formula; symmetry; system; functional; result
HfB; Cmcm; -; r2SCAN; volume 12.9 Å³/atom
orthorhombic ordered Sn0.25Ge0.25Si0.5; I2_12_12_1, #24; -; r2SCAN; bulk modulus 74 GPa
Re3Ru2OsB9; P-62m; -; HSE06; calculated band gap 0.00 eV
orthorhombic CuLaO3; Pnma, #62; -; r2SCAN+U; calculated band gap 0.22 eV
NiO2; Fd-3m; temperature: 300; Boltzmann equation in PET-OMat, on a structure that the potential relaxed and DFT didn't; "mean lattice thermal conductivity at 300 K by the Boltzmann equation in a learned potential 38.84 W/(m K); lattice thermal conductivity in its best direction at 300 K by the Boltzmann equation in a learned potential 38.84 W/(m K); lattice thermal conductivity in its worst direction at 300 K by the Boltzmann equation in a learned potential 38.84 W/(m K); ratio of the best direction's lattice thermal conductivity to the worst's at 300 K by the Boltzmann equation in a learned potential 1.00; mean lattice thermal conductivity with one isotope of each element at 300 K by the Boltzmann equation in a learned potential 41.12 W/(m K); mean width of the phonons, as a share of their frequency, at 300 K by the Boltzmann equation in a learned potential 0.29 %"
NaSrCl4; I41/amd; -; r2SCAN; "spin polarisation of the current, negative for the minority spin 0.00 %; lowest plasma frequency of any direction 0.07 eV; highest plasma frequency of any direction 3.21 eV; resistivity times mean free path 80.1 10⁻¹⁶ Ω m²; resistivity times mean free path, along the best axis 26.8 10⁻¹⁶ Ω m²; root-mean-square Fermi velocity 4.79 10⁵ m/s"
orthorhombic Zn4Pt; Cmcm, #63; -; r2SCAN, from the Fermi surface; mean plasma frequency 6.30 eV
orthorhombic VK3O4; Pnma, #62; (310) surface plane; r2SCAN+rVV10; surface energy 0.50 J/m2